Calculated properties

BaLa2O4 in Fd-3m was studied in PBEsol, where its hole effective mass (harmonic mean over directions) equals 1.298 mₑ, its Hill-averaged shear modulus GH equals 28.18 GPa, its aggregate Young's modulus Y (VRH) equals 76.91 GPa, its elastic modulus C11 equals 119.2 GPa, its elastic modulus C12 equals 82.34 GPa and its elastic modulus C44 equals 37.44 GPa.
Within r²SCAN+D3(BJ), BiSSbTe₂ in Cm, no. 8 (uniaxial strain ε = -1% along [010]) is found to have a lattice parameter a of 20.36 Å, a cell length b of 4.158 Å, a lattice parameter c of 7.318 Å, a density ρ of 6.672 g/cm3, an average nearest-neighbor distance of 2.889 Å and a shortest Te–X distance (X in the first shell) of 2.919 Å.
BaMgPH in P3m1 was studied in PBEsol, where its me* equals 0.30 mₑ.
Within HSE06, AsGa₂In₂Sb₃ in P-4m2, no. 115 (at the lattice parameters of In₂Al₂AsSb₃) is found to have a calculated minimum direct band gap of 0.231 eV.
NiP₂ in Pnnm, no. 58 was studied in PET-OMAD-S (machine-learned potential), where its Hill-averaged shear modulus GH equals 70.22 GPa, its aggregate Young's modulus Y (VRH) equals 180.1 GPa, its Poisson's ratio from the Hill-averaged bulk and shear moduli equals 0.283, its vL (polycrystal) equals 6.844 km/s, its polycrystalline transverse sound velocity equals 3.766 km/s and its Debye temperature derived from elastic moduli equals 525.0 K.
CdGeNa₂Se₂Te₂ in C2, no. 5 (at the lattice parameters of Ag₂CdGeTe₂Se₂) was studied in PBE0, where its calculated band gap Eg equals 2.40 eV.
Within r²SCAN, BeGe₂N₄Zn in I-4, no. 82 (at 1.5 GPa) is found to have a relative volume variation of -0.749 %.
BIn₄Sb₅ in R3m, no. 160 was studied in r²SCAN, where its frequency of the lowest Γ-point optical mode (negative values denote imaginary frequencies) equals 26.45 cm^-1.
AgBa₃Cu₂O₆ in C2/m, no. 12 was studied in PBEsol, where its average DOS within approximately ±0.4 eV of the Fermi level equals 0.293 states/eV per atom, its Hill-averaged shear modulus GH equals 54.28 GPa, its aggregate Young's modulus Y (VRH) equals 138.9 GPa, its Γ-point frequency of the computational cell's topmost phonon branch equals 474.1 cm^-1, its mixing enthalpy with respect to P4/mmm BaCuO₂ and P4/mmm BaAgO₂ equals -7.221 meV atom⁻¹ and its Poisson's ratio from the Hill-averaged bulk and shear moduli equals 0.280.
HfZr2MoN4 in P-6m2 was studied in LDA, where its formation energy equals -1.71 eV atom⁻¹.
Within PET-OMat-S (machine-learned potential), H₆RhSc in R-3m, no. 166 (remark: without LO-TO splitting) is found to have a highest-frequency Γ mode without LO–TO splitting of 1995 cm^-1.
Within PET-OMAD-S (machine-learned potential), CaMgO₂ in Pmmn, no. 59 is found to have a compression modulus of 127 GPa.
Within HSE06, Al₄Mg in I4/m, no. 87 is found to have an average DOS within approximately ±0.2 eV of the Fermi level of 0.344 states/eV per atom.
AlSr₂Zn₃ in P-6m2, no. 187 was studied in r²SCAN+SOC, where its formation energy equals -0.25 eV atom⁻¹.
Within r²SCAN, Fe4CoSn in P4/mmm is found to have an average DOS within approximately ±0.4 eV of the Fermi level of 0.652 states/eV per atom, an electron spin polarization in an energy window around EF of -50.25 %, a Γ-point frequency of the computational cell's topmost phonon branch of 280.7 cm^-1 and a maximum spin magnetic moment on a single atom of 2.962 Bohr magnetons.
Ag₂C₃Cs₂Si in Pmm2, no. 25 was studied in r²SCAN+D3(BJ), where its formation energy equals 0.51 eV atom⁻¹.